silver magnesium indium fluoride AgMgInF6 (P4_2nm, tetragonal), fluorine vacancy, direct coordinates 0.17 0.17 0.5, Wyckoff symbol 4c by r2SCAN with HSE06 band edges (remark: further charges may be stable) -> (+1/-1) CTL above the VBM 2.29 eV, (+1/-1) CTL below the CBM 1.31 eV
indium(III) phosphide (InP), sulfur-on-phosphorus substitution paired with an oxygen-on-phosphorus substitution by DFT (r2SCAN) -> metastable (+2/+1) CTL above the VBM 0.60 eV
rocksalt americium antimonide, (111)-oriented surface, a half-occupied layer of Am termination above Sb by r2SCAN+rVV10 -> out-of-plane displacement of outer americium atoms (positive away from the slab centre) -0.32 Å
orthorhombic dicobalt phosphide, (100)-oriented surface, Co termination above Co, P, P, Co, Co and Co by DFT (r2SCAN) -> surface energy σ 2.01 J/m²
palladium tin phosphide Pd5SnP (P4/mmm, tetragonal), neutral palladium vacancy, 1a position, fractional coordinates 0, 0, 0, palladium-rich environment by DFT (r2SCAN) -> unrelaxed defect formation energy 1.15 eV, ΔM_tot 0.0 μB
barium strontium oxide BaSr3O4 (Pm-3m, cubic), (100)-oriented surface, BaSrO2 termination above Sr2O2, from the bulk band edges by hybrid DFT (HSE06) -> IP 3.39 eV
La2Zr2O7 (C2/m), La on Zr's site by r2SCAN with HSE06 band edges -> FWHM at 300 K of the luminescence from electron capture by a centre of charge 0 0.75 eV
B11 TiAg (P4/nmm), (100) surface, ending in TiAg over TiAg by DFT (r2SCAN) -> out-of-plane displacement of outer titanium atoms (positive away from the slab centre) -0.14 Å, out-of-plane displacement of outer silver atoms (positive away from the slab centre) -0.01 Å
Bi2S1.125Se1.875 (P1, triclinic), randomly mixed alloy by r2SCAN+rVV10 (remark: The cell didn't keep the structure that is given, since its atoms moved up to 1.1 Å from their sites, so its values are those of a distorted form; The semilocal gap was 0.17 eV narrower at other k-points than at the end members' valleys, so the gap is too wide by about that) -> avg. interatomic distance for bonded Bi–S pairs 2.86 Å, avg. interatomic distance for bonded Bi–Se pairs 2.94 Å, mean S–S bond distance in the given structure 3.80 Å, avg. interatomic distance for bonded S–Se pairs 3.72 Å, mean Se–Se bond distance in the given structure 3.73 Å
K2NiF4-type calcium orthogermanate, oxygen self-interstitial by r2SCAN with HSE06 band edges (remark: further charges may be stable) -> zero-phonon line (ZPL) for hole capture at q = -2 2.67 eV, reorganisation energy λ for hole capture by a centre of charge -2 1.36 eV, ⟨ħω⟩ (h⁺ capture, initial q = -2) 36 meV, lower limit on the Huang–Rhys factor for hole capture by a center of charge -2 37.8, classical barrier for nonradiative hole capture in charge state -2 0.32 eV, PL peak position for radiative hole capture by the -2 charge state 1.31 eV
As2 Se1 Te2 (R-3m, rhombohedral), (01-18)-oriented surface, Te termination above As, from the bulk band edges by r2SCAN+rVV10 -> IP 5.01 eV
barium aluminum telluride BaAl2Te4 (P4/nbm, tetragonal), nickel-on-aluminum substitution, 2c position, (x, y, z) = (0.75, 0.25, 0), growth chemical potentials minimizing the defect's E_form by r2SCAN+rVV10 with HSE06 band edges -> defect formation enthalpy with the Fermi energy at midgap 1.21 eV